First-principles data

crystal & space group & theory & remark & result \\
\hline
intermetallic PrHg2 & P6/mmm, no. 191 & DFT-r2SCAN & not the ground state & average DOS within approximately ±0.2 eV of the Fermi level 1.335 states/eV per atom; mean Fermi speed 2.266 10⁵ m/s; spin polarisation near the Fermi level 73.30 %; max. atomic spin moment m_s 2.304 μ_B \\
rocksalt ScP & Fm-3m, no. 225 & DFT-r2SCAN & - & average DOS within approximately ±0.2 eV of the Fermi level 0.105 states/eV per atom \\